Calculations on the Al-Zn pair (Al_Ga–Zn_Ga) in wurtzite GaN with r²SCAN yield a (0/−) charge transition level above the VBM of 0.18 eV. Calculations on a chemically disordered alloy of Ti0.25Zr0.75B2 (space group P6/mmm) with r²SCAN yield a mean separation between nearest-neighbor titanium and boron atoms of 2.49 Å and a mean separation between nearest-neighbor zirconium and boron atoms of 2.52 Å. Calculations on an Al substitutional on Zn (Al_Zn) in Sn2Zn2As3N (space group C2) (atomic chemical potentials pinned by the products of host decomposition) with r2SCAN with HSE06 band edges (remark: further charges may be stable) yield a midgap formation energy of 1.93 eV. With r2SCAN+rVV10 with HSE06 band edges, we obtain for a Se vacancy (V_Se) in CdHg2Se3 (space group Cc) (4a site (0.37, 0.42, 0.12), most favorable growth conditions for the defect) (remark: further charges may be stable) a midgap formation energy of 0.52 eV. Calculations on a neutral Al vacancy (V_Al) in Al2GeS (space group I-42d) (Al-rich conditions) with r²SCAN yield a formation energy of 2.34 eV. Calculations on an O vacancy (V_O) in Al2CaSiO6 (space group Cc) (Wyckoff position 4a (0.37, 0.22, 0.08)) with HSE06 (remark: further charges may be stable) yield a (2+/+) charge transition level above the VBM of 3.96 eV, a (2+/+) charge transition level below the CBM of 2.68 eV, a (+/0) charge transition level above the VBM of 3.96 eV and a (+/0) charge transition level below the CBM of 2.68 eV. With r²SCAN, we obtain for the (01-12) surface of Ho2Zn17 (space group R-3m) (ending in half a plane of Zn over Ho) a mean in-plane tensile surface stress of 1.3 N/m. Calculations on Mg vacancy in Mg3Al14O24 (space group Cm) (site 2a at 0.51 0 0.76) with r2SCAN with HSE06 band edges yield a no-phonon line energy for electron trapping by the defect in charge state -1 of 4.36 eV, a lattice reorganization energy λ (e⁻ capture, initial q = -1) of 1.33 eV, an average vibrational quantum for electron capture by a centre of charge -1 of 74 meV, a S (Huang–Rhys, lower bound) for e⁻ capture at q = -1 of 17.9, a classical electron capture barrier ΔEb (initial charge -1) of 1.73 eV and a PL band maximum ħω_max for radiative capture of a CBM electron in charge state -1 of 3.03 eV. With r2SCAN+rVV10 with HSE06 band edges, we obtain for interstitial P (P_i) in ScSr3P3 (space group P21/c) (remark: further charges may be stable) a spectral width of the emission at T = 300 K (e⁻ capture, initial q = +3) of 0.45 eV. Calculations on Pb3P2O8(100) (space group C2/c) (terminated by half a plane of Pb, with O beneath, from the bulk band edges) with r²SCAN yield an electron affinity (EA) of 1.78 eV. With r2SCAN+rVV10, we obtain for a chemically disordered alloy of Sb1.917Cr0.083S3 (space group Pnma) a mean separation between nearest-neighbor antimony and sulfur atoms of 2.67 Å and a mean separation between nearest-neighbor chromium and sulfur atoms of 2.41 Å. Calculations on migration of the Fe interstitial in AlAs (space group F-43m) (zinc-blende, +1 charge state, unpaired electrons: 3) with HSE06 yield a migration barrier in all three dimensions of 0.63 eV.